DFT results

| Crystal | System | Functional | Remark | Result |
|---|---|---|---|---|
| α-cristobalite SiO2(101) with a single-silanol density of 4.9 nm⁻² | reaction O-GaMe2* + O → O-GaMe(CH2)* + OH (hydrogen abstraction by a radical; following O-H* + GaMe3 → O-GaMe2* + CH4; the grafted Ga is bonded to one O and one OH of the surface), slab area 1.63 nm² per cell | RPBE//r2SCAN+rVV10 | not checked against measurements | energy barrier relative to the adsorbed reactants 0.15 eV; TS energy relative to isolated reactants -0.14 eV; E(TS) − E(adsorbed products) -0.08 eV; overall kinetic barrier (largest E_later − E_earlier over all pairs of states, counting desorption) 0.22 eV |
| bare Cu(111) | ordered monolayer of the carboxylic acid C12H22O2 (R-COOH → RCOO* + ½ H2, R = undec-10-enyl), 5.21 molecules per nm², 2 per cell | BEEF-vdW on rev-vdW-DF2 geometries | not checked against measurements | energy change per molecule on reaction of the gas with the uncoated surface (negative if energy is released) -0.97 eV; Φ_bare 4.99 eV |
| gas-phase dissociative electron attachment e⁻ + Ga(vinyl)2 → Ga(vinyl) + C2H3⁻ | - | PBE0-D3(BJ)//ωB97X-D3(BJ) | not checked against measurements | 0 K thermochemical threshold energy 1.26 eV |
| atomic H adsorbed on Rh(111) precovered with 4.0 NH per nm² | 1.01 nm² cell | rev-vdW-DF2 | - | sum of net atomic Bader charges over the adsorbate -0.14 e; work-function difference between the surface with and without the adsorbate -0.02 eV; highest harmonic vibrational frequency of the adsorbate 1159 cm-1 |
| rutile TiO2 with 1 In for Ti and 1 Cl for O in 8 formula units | lowest arrangement found, stress-free, space group Cm | r2SCAN+rVV10 | not checked against measurements | effective coordination number of In 6; maximum indium offset with respect to its site in the ideal structure 0.04 Å; maximum oxygen offset with respect to its site in the ideal structure 0.23 Å; maximum chlorine offset with respect to its site in the ideal structure 0.08 Å |
| gas-phase reaction MoO2Br2 + Si(OH)(OSiH3)3 → MoO2(OSi(OSiH3)3)Br + HBr | second reactant: a molecular model of a lone silanol; surface modeled: silica | ωB97M-V//ωB97X-D3(BJ) | not checked against measurements | enthalpy barrier at 298 K with respect to the free reactants on the singlet potential energy surface 29.1 kJ/mol |
| the second intermediate in the aqueous cleavage of the In-O bond of In(OH)2(H2O)-OIn(OH)2(H2O) (a cluster model of In2O3) by HO2⁻ (keeping its O-O bond) | 3 further explicit waters, etchant at 1 mol/L, a path on which the metal first binds the new group; at this point: with the bond whole and a new group other than water on the metal | B3LYP-D4/C-PCM | - | In–O distance to the leaving group 2.148 Å |
| adsorbate-free Pd(111) | etch step NF3(g) → F (on 3 Pd) + NF2 (on 1 Pd) (NF3 breaking its N-F bond), 1.05 nm^2 surface supercell | transition-state theory on r2SCAN+rVV10 | not checked against measurements; r2SCAN+rVV10's magnetism here may be an artefact | log10 of the gas-surface reaction rate per open site in s⁻¹ at 1 Torr and 250 °C, gas phase as the initial state 4.4; log10 of the gas-surface reaction rate per open site in s⁻¹ at 1 Torr and 600 °C, gas phase as the initial state 3.8; lg(k/s⁻¹) at 25 °C, reactant already adsorbed 10.3; lg(k/s⁻¹) at 250 °C, reactant already adsorbed 11.4; lg(k/s⁻¹) at 600 °C, reactant already adsorbed 12.0 |
| bare molybdenum(110) | (dimethylamino)dimethyl(3,3,3-trifluoropropyl)silane adsorbed, simulation cell cross-section 1.12 nm² | r2SCAN+rVV10 | - | Δμ per cell on adsorption (positive for positive end outward) 0.78 e Å; work-function shift on adsorption -1.28 eV; shift in the adsorption energy due to zero-point vibrations -0.03 eV; ΔS_ads (harmonic, 250 °C, 1 bar) -227 J/(mol K) |
| c-Si | Be_Si defect, defect charge -2, local symmetry Td | r2SCAN meta-GGA | - | mean Be–Si distance over 4 neighbors of the defect Be atom in a 64-site cell with one k-point 2.213 Å; net integrated spin magnetization 0 Bohr magnetons |
| amorphous InGaZnO4 with 6.9 OH per nm² | reaction O-H* + HfCl4 → O-HfCl3* + HCl at a full inhibitor layer of (dimethylamino)trimethylsilane (bound by SiMe3(NMe2) + H* → SiC3H9* + C2H7N; 3.4 per nm²), less one molecule per cell,, 1.16 nm² cell, gas at 10 Pa | transition-state theory on r2SCAN+rVV10 | not checked against measurements; from a constrained structure, not a true saddle; one patch of a glass that a learned potential made; the rate leaves out the wait in a deeper state, so may be far too fast; the slab has a lower form; the top may be a constrained point on the way into the layer; with estimated vibrations | log10 of the forward prefactor in s⁻¹ at 250 °C, with the adsorbed state as the initial state 12.1; decadic logarithm of the rate coefficient in s⁻¹ for reaction out of the adsorbed state at 250 °C 9.2 |
| hydroxylated α-Al2O3(0001) surface with 15.3 bridging OH groups per nm² | band of the antisymmetric Mo-F stretch of F bonded to Mo (mixed with the bend of OH bonded to two Al; the lower in wavenumber of 2 such; one mode per cell) at the reacting site after the step O-H* + MoF6 → O-MoF5* + HF, supercell cross-section 1.4 nm² | DFT (PBEsol) | the product may have lower forms | mean bond length ⟨r⟩ of the stretching bonds 1.884 Å |